Calculated properties

Q: What does HSE give for Sb8Se3 (space group R-3m)?
A: The calculated energy band gap is 0.00 eV.

Q: What does HSE give for hexagonal H₉Ir₂Rb₃ (space group P6₃/mmc)?
A: The calculated energy band gap is 3.51 eV.

Q: What does r²SCAN give for monoclinic Cu₂GaS₃ (space group Cc)?
A: The bulk modulus is 86 GPa.

Q: What does r²SCAN give for Y(NO3)3 (space group R3)?
A: The density is 1.90 g/cm³, the E_compound − E_competing phases is 18 meV per atom and the cohesive energy is 4.40 eV per atom.

Q: What does r²SCAN give for orthorhombic AsFMg₂ (space group Pmmn)?
A: The volume is 16.6 Å³/atom.

Q: What does r2SCAN+rVV10 give for the (130) face of monoclinic HgPSb (space group C2) (remark: perhaps lowered by a distortion)?
A: The surface formation energy is 0.47 J/m^2.

Task: estimate the r2SCAN+DMFT at 600 K result for rhombohedral Mg₄O₅V (space group R3̄m) (double counting: following, bands: r2scan, kelvin: 600).
Answer: proportion of states on the magnetic ions at the poorer edge of the DMFT band gap, defined as 0 if the gap is absent or set by a broad band 91 %

Task: estimate the r²SCAN result for Zr5TiN6 (space group C2/m).
Answer: density 6.97 g/cm³, E_compound − E_competing phases 44 meV per atom, cohesive energy 7.06 eV per atom and electronic density of states at the Fermi level N(E_F) 0.36 per eV per atom

Q: What does r2SCAN+rVV10 give for monoclinic As₃SbTe₆ (space group P2₁/m)?
A: The shear modulus of elasticity is 9 GPa and the elastic modulus (E) is 23 GPa.

Task: estimate the derived from diffusion Monte Carlo on cohesion (with LDA's fixed nodes) and from the RPA on formation and cohesion (on r2SCAN's orbitals) result for monoclinic S₄SiSr₂ (space group P2₁/m).
Answer: amount by which the random phase approximation underestimates the cohesive energy 0.18 eV per atom

Q: What does HSE give for zinc-blende InP (space group F4̄3m)?
A: The calculated energy band gap is 1.36 eV.
As measured, it has a band gap of 1.35 eV (cubic (-43m)).

Q: What does r²SCAN give for the (112) face of scheelite-type NaO₄Re?
A: The surface formation energy is 0.23 J/m^2.